1. gaseous MoO(Me-amd), name: (N,N'-dimethylacetamidinato)oxomolybdenum: G0W0@ωB97X-D3(BJ)//ωB97X-D3(BJ) (remark: not checked against measurements) electron binding energy of occupied level 25, numbered downward from the highest with degenerate levels taken together 26.3 eV, electron binding energy of occupied level 26, numbered downward from the highest with degenerate levels taken together 27.1 eV, electron binding energy of occupied level 27, numbered downward from the highest with degenerate levels taken together 29.7 eV
2. gaseous Fe(acac)2, name: bis(acetylacetonato)iron: G0W0@ωB97X-D3(BJ)//ωB97X-D3(BJ) (remark: not checked against measurements) electron binding energy of occupied level 25, numbered downward from the highest with degenerate levels taken together 14.5 eV, electron binding energy of occupied level 26, numbered downward from the highest with degenerate levels taken together 14.9 eV, electron binding energy of occupied level 27, numbered downward from the highest with degenerate levels taken together 15.0 eV, electron binding energy of occupied level 28, numbered downward from the highest with degenerate levels taken together 15.2 eV, electron binding energy of occupied level 29, numbered downward from the highest with degenerate levels taken together 16.1 eV, electron binding energy of occupied level 30, numbered downward from the highest with degenerate levels taken together 16.2 eV
3. gaseous Si(NEt2)(OMe)2, name: (diethylamido)dimethoxosilicon: G0W0@ωB97X-D3(BJ)//ωB97X-D3(BJ) (remark: not checked against measurements) electron binding energy of occupied level 25, numbered downward from the highest with degenerate levels taken together 23.0 eV, electron binding energy of occupied level 26, numbered downward from the highest with degenerate levels taken together 24.3 eV, electron binding energy of occupied level 27, numbered downward from the highest with degenerate levels taken together 27.7 eV, electron binding energy of occupied level 28, numbered downward from the highest with degenerate levels taken together 30.8 eV, electron binding energy of occupied level 29, numbered downward from the highest with degenerate levels taken together 31.3 eV
4. gaseous Fe(CO)(NO)2, name: carbonyldinitrosyliron: G0W0@ωB97X-D3(BJ)//ωB97X-D3(BJ) (remark: not checked against measurements; spin-contaminated) electron binding energy of occupied level 25, numbered downward from the highest with degenerate levels taken together 34.9 eV, electron binding energy of occupied level 26, numbered downward from the highest with degenerate levels taken together 36.0 eV
5. gaseous MoO2(Me-amd), name: (N,N'-dimethylacetamidinato)dioxomolybdenum: G0W0@ωB97X-D3(BJ)//ωB97X-D3(BJ) (remark: not checked against measurements) electron binding energy of occupied level 25, numbered downward from the highest with degenerate levels taken together 27.5 eV, electron binding energy of occupied level 26, numbered downward from the highest with degenerate levels taken together 30.2 eV